Computed values

When the reaction CH3N(C)CH3* → CH3N(C)CH2* + H* on W(110) is calculated with rev-vdW-DF2 (remark: this method missed its lab check), the reaction barrier measured from the adsorbed reactant is 0.69 eV. When the aqueous equilibrium [RuOF4(H2O)] + HF ⇌ [RuOF4(HF)] + H2O is calculated with ωB97M-V/SMD//B3LYP-D4 with no outer waters (remark: not checked against measurements, and ωB97M-V/SMD's mean absolute error on binding constants is 8.1 log units), the log K value for the reaction at 25 °C is -9.0 and the standard reaction Gibbs energy at 25 °C is 51.1 kJ mol⁻¹. We ran a collision-limit estimate on PBE0-D3(BJ) on the gas-phase reaction Te(nPr)Cl → TeCl + nPr (remark: not checked against measurements; spin-orbit coupling is treated only roughly) and found that its upper-bound log10 k(p→∞) at 200 °C, with k in s⁻¹ is -4.9, its upper-bound log10 k(p→∞) at 300 °C, with k in s⁻¹ is -0.8 and its upper-bound log10 k(p→∞) at 400 °C, with k in s⁻¹ is 2.1. We ran ωB97M-V/C-PCM//B3LYP-D4 on aqueous In-N scission with HF2⁻ as the etching species (In(OH)F(H2O)-NHIn(OH)2(H2O) cluster for InN) (3 further explicit waters, etchant at 1 mol/L, a path on which the metal first binds the new group) (remark: this method missed its lab check; includes the metal's uptake of water; the metal may hold too few waters; forms with a further bridge, which can be much lower, were left out) and found that its free energy of the pre-reaction complex with respect to the isolated reactants at 25 °C is -60.8 kJ mol⁻¹, its free energy of the In–F bond-forming transition state TS1 relative to the isolated reactants at 25 °C is -33.1 kJ mol⁻¹, its free energy of intermediate 1 (bond not yet cleaved, new ligand other than water bound to the metal) at 25 °C with respect to the separated reactants is -98.3 kJ mol⁻¹, its free energy of the second transition state (formation of the In–F bond) relative to the isolated reactants at 25 °C is -57.9 kJ mol⁻¹, its Gibbs energy of the 2nd intermediate with respect to the infinitely separated reactants at 25 °C (bond retained, new group other than water coordinated to the metal) is -108.2 kJ mol⁻¹ and its Gibbs free energy change from the isolated reactants to transition state 3 (indium–nitrogen bond scission) at 25 °C is -30.1 kJ mol⁻¹. When a nearest-neighbor Ge_La–N_O pair in A-type lanthana (charge +2, at a 4-fold site of O, C1 symmetry, local vibrational mode: the highest of 3 found about its light atoms, an asymmetric O-N-Ge stretch) is calculated with HSE06 at r2SCAN's lattice (remark: its lab check passed, but had no case like this; further local modes may be missing), the wave number within the harmonic approximation is 857 cm⁻¹. When O trapped at a vacancy of Si in TiSi2 (Cmcm) (the lowest of the inequivalent Si sites) is calculated with PBEsol on rescaled r2SCAN geometries (remark: not checked against measurements), the log₁₀ cv for 50% O trapping at 100 °C (cv in vacancies per host atom) is -16.6, the log₁₀ cv for 50% O trapping at 400 °C (cv in vacancies per host atom) is -9.5 and the log₁₀ cv for 50% O trapping at 800 °C (cv in vacancies per host atom) is -6.3. When the C_Al defect in B3 aluminum arsenide (charge -1) is calculated with HSE06 (remark: from a small supercell, whose images affect the defect strongly; the force constants are rough), the longitudinal force constant ΦL(C–As) for the 4 As atoms nearest to C is 2.9 eV/Å². We ran optB88-vdW//rev-vdW-DF2 on the surface reaction CH3F* → CH3* + F* on the Si-terminated IrSi(011) surface (axes b < a < c) (remark: not checked against measurements) and found that its reaction energy relative to isolated adsorbed species, without coadsorbate interactions is -2.65 eV. We ran scalar-relativistic ωB97M-V on the N–Mn pair (neutral atoms, isolated) (lowest electronic state found, classical scattering by the repulsive part of the potential, by centre-of-mass energy) (remark: not checked against measurements) and found that its transport cross-section σtr at E = 100 eV is 1.86 Å², its transport cross-section σtr at E = 300 eV is 1.12 Å², its transport cross-section σtr at E = 1000 eV is 0.539 Å² and its transport cross-section σtr at E = 3000 eV is 0.223 Å². We ran r2SCAN on silicon-doped GaAs (F-43m) with a dopant concentration of 3.4×10²⁰ atoms/cm³ (1.56% of the arsenic replaced) (periodic array of neutral dopants, at the undoped r2SCAN lattice, no spin-orbit coupling) (remark: not checked against measurements) and found that its L-valley energy relative to the conduction band minimum in the undoped host is 0.410 eV and its L-valley energy relative to the conduction band edge (doped minus undoped) is -0.017 eV. When an O atom (bonded to 1 In and 3 Zn; 2.83 Å from the defect) at interstitial H (charge -1; as H on metal; nearest metals In at 1.8 Å, Zn at 2.1 Å, In at 2.6 Å, Zn at 2.8 Å and In at 3.0 Å) in amorphous mixed oxide of indium, gallium and zinc in the atomic proportions 4:1:1 is calculated with r2SCAN (remark: such values missed their lab check; a learned potential made the glass; usually not the lowest form at this charge), the C_Q(¹⁷O) is -1.61 MHz and the EFG asymmetry parameter η is 0.53. When Sr-doped polar orthorhombic Hf0.75Zr0.25O2 (Pca2₁) with Sr on 6.25% of cation sites and charge-compensating vacancies on 3.12% of O sites (stress-free, one quasi-random Hf23Zr7Sr2O62 cell, single domain, axis 1 the long one and 3 along the polarization as counted from fluorite) is calculated with r2SCAN+rVV10 (remark: not checked against measurements), the piezoelectric coefficient e33 is -1.46 C/m², the piezoelectric coefficient e31 is -1.26 C/m², the piezoelectric coefficient e32 is -1.73 C/m², the piezoelectric coefficient e15 is -0.26 C/m² and the piezoelectric coefficient e24 is 0.51 C/m². We ran r2SCAN on Si substituting for Mo at the Σ3 (111)[1-10] symmetric tilt grain boundary in bcc Mo (one Si atom per 0.17 nm² of boundary, pulled along its normal at 0 K with the lateral lattice held, 30-site bicrystal 4.5 Å across at its narrowest with boundaries 14 Å apart, strain counted from the clean bicrystal's length) and found that its distance between the Mo-Mo neighbours that the load stretches most (at 0% strain) is 3.00 Å and its r_void (largest void, to the closest nucleus) at 0% applied strain is 2.1 Å. When dissociation of adsorbed AlCl3F into adsorbed AlCl3 and an adsorbed F atom on Al-terminated γ-TiAl(110) is calculated with rev-vdW-DF2, the breaking Al-F bond distance at the TS is 3.29 Å, the magnitude of the imaginary vibrational wavenumber at the saddle point, slab kept rigid is 77 cm⁻¹, the net Bader charge of the adsorbate at the transition state is -2.22 e and the ΔE_ZPE‡ for the forward reaction is -0.02 eV. We ran ωB97X-D3(BJ) on gaseous YF3 (name: yttrium trifluoride) and found that its Y–F interatomic distance (central atom to ligand) is 2.007 Å and its F–Y–F interatomic angle is 120 degrees. When the elementary step SiH2Cl2* + * → SiH2Cl* + Cl* on Ir(111) is calculated with RPBE//rev-vdW-DF2 (remark: it probably has a faster way to split; only an estimate, as no saddle converged; a reactant or product has no intact minimum), the apparent activation barrier, referenced to the gas-phase reactant is 0.56 eV. We ran LC-ωPBE-D3(BJ)/SMD//B3LYP-D4 on the Si–N bond-breaking reaction of Si(NHSiH3)3-NH2 (a cluster representing silicon nitride) with HF and H3PO4 in water (3 further explicit waters, etchant at 1 mol/L, its parts already together, associative path) (remark: this method missed its lab check; ωB97M-V's Si-N barriers are far below those from measured etch rates) and found that its free energy of activation ΔG_act (25 °C, max. rise from reactants or any prior minimum, even off-path) is 73.5 kJ mol⁻¹ and its log10 of the Eyring rate constant per bond (s⁻¹) at 25 °C and 1 M preassociated etchant is -0.1. When gaseous NHCl⁺ (triplet, cation of: chlorohydridonitrogen) is calculated with r2SCAN-D4//ωB97X-D3(BJ) (remark: the singlet is spin-contaminated, so the true gap may differ much; a ground state's spin is unsure), the S–T gap E_singlet − E_triplet (without ZPVE) is 0.17 eV. We ran r2SCAN+rVV10 + harmonic transition-state theory on rescaled r2SCAN geometries and vibrations on migration of the hydrogen interstitial in tantalum hemicarbide (P-3m1) (no tunneling, in the fastest direction, within the (001) plane, under 1 bar of H2, as if the solution stayed dilute and no compound formed) (remark: not checked against measurements) and found that its log₁₀ of the permeability Φ (atoms m⁻¹ s⁻¹) at 400 °C is 16.9 and its log₁₀ of the permeability Φ (atoms m⁻¹ s⁻¹) at 800 °C is 17.7. We ran optB88-vdW//rev-vdW-DF2 on the reaction Cu(acac)2* → Cu(CH3C(O)CHC(CH2)O)(acac)* + H* on Al-terminated θ-CuAl2(001) precovered with 1.1 acac per nm² (1.83 nm² cell, acac: acetylacetonate) (remark: the same calculation in rev-vdW-DF2 missed its lab check on clean surfaces' barriers; the clean surface's value is doubtful) and found that its ΔEa,app (covered − clean), with gas-phase reference states is -0.57 eV. When the gas-phase reaction Bi(iPr)Cl2 → BiCl2 + iPr is calculated with a collision-limit estimate on r2SCAN-D4//PBE0-D3(BJ) (remark: not checked against measurements), the upper-bound log10 k(p→∞) at 200 °C, with k in s⁻¹ is 1.0, the upper-bound log10 k(p→∞) at 300 °C, with k in s⁻¹ is 4.2 and the upper-bound log10 k(p→∞) at 400 °C, with k in s⁻¹ is 6.5. We ran PBEsol on Sr3Al2Sn2 (Immm) (r2SCAN structure, axes a < b < c) and found that its ⟨vF⟩ is 4.84 ×10⁵ m/s. When a C atom (bonded to 3 H and C) of gaseous butanethiol (BuSH) (isolated molecule) is calculated with PBEsol ΔSCF on r2SCAN+rVV10 geometries, the C 1s CEBE (vs. vacuum, calibrated to one measured line) is 290.67 eV and the C 1s binding energy shift relative to C bonded to 4 H in gas-phase CH4 is -0.17 eV. When the reaction Ni(acac)2* → Ni(acac)* + acac* on Ni(111) (acac: acetylacetonate) is calculated with RPBE//rev-vdW-DF2 (remark: this method puts whole depositions too far uphill), the reaction energy relative to isolated adsorbed species, without coadsorbate interactions is -0.87 eV. When an added Na atom in a-Ti37Al27C36 (relaxed from the largest voids, mean over sites) is calculated with RPBE on r2SCAN geometries (remark: the same calculation in r2SCAN missed its lab check; a learned potential made the glass; the glass settled further at some sites; other atoms move most in some hops; single hops understate the barrier to diffusion), the lowest single-hop migration barrier is 0.98 eV and the formation energy of the saddle-point configuration of the lowest-barrier hop, with μ_Na = E(bulk Na) is 2.92 eV. When the reaction MoOCl4* + H2 → MoHOCl3* + HCl on amorphous Al2O3 with 7.2 OH per nm², carrying the product of MoCl5 → MoCl4* + Cl* (with one of the surface's O pulled off it and onto the Mo in the product's settled form, so that the unit has no bond to the surface) (1.11 nm² cell) is calculated with HSE06-D3(BJ)//r2SCAN+rVV10 (remark: not checked against measurements; one patch of a glass that a learned potential made; the precursor's own reaction is doubtful; the slab has a lower form), the transition-state energy relative to the adsorbed state is 1.04 eV, the ETS − E(separated reactants) is 0.96 eV, the ΔEr for forming the adsorbed products from the non-interacting reactants is 0.72 eV, the reaction energy including product desorption, relative to the separated reactants is 1.20 eV and the by-product desorption energy is 0.48 eV. When layered hexagonal (held flat) AlN with Gd on 33.3% of the cation sites (clamped to the wurtzite phase's (0001) plane at +2% biaxial strain, one quasi-random Al32Gd16N48 cell) is calculated with HSE06 on r2SCAN+rVV10 geometries (remark: this method missed its lab check; 4f levels left out), the theoretical band gap Eg (counting any defect levels) is 2.43 eV. We ran r2SCAN-D4//PBE0-D3(BJ) on the gas-phase reaction WCl5(NHMe) → WCl5 + NHMe (remark: not checked against measurements; spin-orbit coupling is treated only roughly) and found that its BDE_298 is 221.5 kJ mol⁻¹. We ran LDA on wurtzite GaN with Zn on 25% of the cation sites and Si on 25% of the cation sites (stress-free, one quasi-random Ga24Zn12Si12N48 cell) (remark: not checked against measurements) and found that its √(C33^D/ρ) is 8.56 km/s. We ran ωB97M-V//r2SCAN+rVV10 on the reaction HfCl4 → HfCl3* + Cl* on dried amorphous SiO2 surface exposing strained Si sites (free OH density 1.4 nm⁻²) (1.45 nm² cell) (remark: r2SCAN+rVV10 missed its lab check on barriers; one patch of a glass that a learned potential made; other bonds change too; the slab has a lower form) and found that its transition-state energy relative to the adsorbed state is 0.99 eV, its ETS − E(separated reactants) is -0.31 eV and its largest local barrier along the path, from an on-path minimum is 1.27 eV. We ran rev-vdW-DF2 on r2SCAN+rVV10 geometries on the reaction Si-O + HF → Si-F + H-O of one molecule with one Si-O bond in a-SiOₓ (x = 1.75, Si40O70 model) (at one 1.63 Å bond picked as typical, with the attacked Si bonded to 3 O and 1 Si, and the leaving O to 2 Si at an angle of 147° to the bond) (remark: not checked against measurements; the glass is a bond-switching model) and found that its encounter complex energy relative to the infinitely separated molecule and glass is -0.26 eV. When interstitial Al in Al2La (Fd-3m) (in an open site, not as a dumbbell, lowest such form found) is calculated with r2SCAN + dilute-defect thermodynamics with r2SCAN vibrations (remark: not checked against measurements), the log10 of the equilibrium defect site fraction (per lattice site) at 400 °C, on-stoichiometry is -19.8, the base-10 logarithm of the equilibrium number of defects per lattice site at 400 °C in off-stoichiometric material with 0.2 at.% excess aluminum is -16.7 and the base-10 logarithm of the equilibrium number of defects per lattice site at 400 °C in off-stoichiometric material with 0.2 at.% excess lanthanum is -23.9.